Mo2Al in P-3m1, trigonal was studied in PBEsol+DMFT, where its long-time d-shell moment in the paramagnet (maximum over sites) equals 0.090 μB, its instantaneous d-shell moment (maximum over sites) equals 1.729 μB and its ratio of the quasiparticle effective mass to the band mass equals 1.099.
Within DFT-r2SCAN, Rb4TeSeS4 in Cm (on the lattice of Cs4TeSeS4) is found to have a lowest ω_opt(Γ) (< 0 if imaginary) of 30.10 cm-1.
Within DFT-r2SCAN, Na3Ba3P2Sb in P-62m, hexagonal is found to have a D_calc of 4.023 g cm⁻³, a ⟨d_NN⟩ of 3.201 angstrom, a unit cell dimension a of 8.116 angstrom, a unit-cell parameter c of 4.809 angstrom and a mean distance d_avg of the 7 nearest atoms from the Ba site of 3.450 angstrom.
Within PET-MAD-S 1.6 (machine-learned potential), ZrAuCuIn in F-43m, cubic is found to have a B_0 of 119 GPa.
Within SevenNet-0 (machine-learned potential), LaHg3Si in Fmm2, orthorhombic (remark: doubtful: it relaxed to a cell whose proportions differ from the given one's by over 8%) is found to have a maximum phonon frequency at Γ (simulation cell) of 257.9 cm-1.
Ca2InSbO6 in C2/m, monoclinic was studied in DFT-PBEsol, where its B_0 equals 150 GPa.
Within DFT-r2SCAN, MoNi5 in Cmmm, orthorhombic is found to have a lowest ω_opt(Γ) (< 0 if imaginary) of 168.2 cm-1.
RhCu2Al in P4/mmm, tetragonal was studied in MACE-MPA-0 (machine-learned potential), where its Hill-averaged shear modulus G_H equals 56.34 GPa, its Hill Young's modulus E_H equals 152.4 GPa, its second-order elastic constant C11 equals 205.9 GPa, its second-order elastic constant C12 equals 186.0 GPa, its second-order elastic constant C13 equals 131.2 GPa and its second-order elastic constant C33 equals 243.4 GPa.
MoZn8 in I4/mmm, tetragonal was studied in DFT-PBEsol, where its B_0 equals 119 GPa.
Within DFT (LDA), CdHg3Te4 in Pmm2 (remark: doubtful: it includes the strain energy of another functional's geometry) is found to have a heat of formation of -0.15 eV per atom.
ZrNbO4F in P2221, orthorhombic was studied in SevenNet-l3i5 (machine-learned potential), where its heat of formation equals -2.97 eV per atom.
Within MACE-MPA-0 (machine-learned potential), Pd3AlGa2O6 in C2/m, monoclinic is found to have a heat of formation of -1.55 eV per atom.
Within r2SCAN0, Li2TlGaTe4 in I-4, tetragonal is found to have a theoretical minimum vertical band gap of 2.525 eV.
GeTaSi2C3Sn in Cm was studied in DFT-r2SCAN, where its lowest ω_opt(Γ) (< 0 if imaginary) equals 116.8 cm-1.
Within mBEEF, thallium bismuth disulfide (TlBiS2) in R-3m, rhombohedral is found to have a heat of formation of -0.41 eV per atom.
Within r2SCAN+D3(BJ)-ATM, Al4SbN3 in P21 is found to have a cell volume per atom of 14.2 Å3/atom.